[optB88-vdW] Ca2AsH (space group Cmcm), neutral Ca vacancy (8-fold site), 32-atom cell, from the pure elements (remark: doubtful: it includes the strain energy of another functional's geometry): formation energy E_f = 4.16 eV
[PET-OMAD-S (machine-learned potential)] W3VS5Se3 (space group Pm), neutral W-on-Se antisite (site 3 of 3), 24-atom cell, from the pure elements (remark: doubtful: it includes the strain energy of another functional's geometry): formation energy E_f = 5.09 eV
[r2SCAN] MgCo (space group Fd-3m), neutral Co vacancy (site 2 of 2), 24-atom cell, Mg-rich: formation energy E_f = 0.84 eV
[r2SCAN] Pb2SnS2Se (space group #6), neutral O_i defect, supercell size: 24 atoms, reference: pure elements: formation energy E_f = -0.99 eV
[r2SCAN] Ga6NPAs4 (space group Cm), neutral As vacancy (site 2 of 4), 36-atom cell, from the pure elements: formation energy E_f = 2.81 eV
[r²SCAN+rVV10] InSb2O4Br (space group #123), neutral V_Br defect, supercell size: 32 atoms, reference: pure elements: formation energy E_f = 3.08 eV
[HSE06] Sc2MoCr (space group #99), neutral V_Mo defect, supercell size: 32 atoms, reference: pure elements (remark: doubtful: it includes the strain energy of another functional's geometry): formation energy E_f = 2.89 eV
[PBEsol] Cu2MoO5 (space group #12), neutral V_O defect (1-fold site), supercell size: 32 atoms, reference: pure elements: formation energy E_f = 3.29 eV
[PET-MAD-S 1.6 (machine-learned potential)] Ti6Cu5Al (space group #99), neutral Al_Ti defect (site 5 of 6), supercell size: 48 atoms, reference: pure elements: formation energy E_f = -0.03 eV
[HSE06] Sc3Pd2NiSn3 (space group #189), neutral V_Sc defect, supercell size: 27 atoms, reference: pure elements (remark: doubtful: it includes the strain energy of another functional's geometry): formation energy E_f = 2.92 eV
[PBEsol] Ti3Ge2 (space group #127), neutral Ge_Ti defect (4-fold site), supercell size: 30 atoms, chemical potential limit: Ge-rich: formation energy E_f = 0.45 eV
[PBEsol] MoNi7 (space group #225), neutral Ni_Mo defect, supercell size: 32 atoms, chemical potential limit: Ni-rich: formation energy E_f = -0.27 eV